DFT results

At the RPBE + Boltzmann transport level, LiRh3 (space group Imm2) (remark: the same calculation in r2SCAN missed its lab check) shows an electron-phonon resistivity at 373 K along [100] of 11.3 uOhm cm, an electrical resistivity due to phonon scattering at 373 K, current along b of 27.5 uOhm cm, a ρ_ph along the c axis at 373 K of 17.9 uOhm cm and an average electrical resistivity over crystal directions at 373 K, phonon scattering only of 16.6 uOhm cm.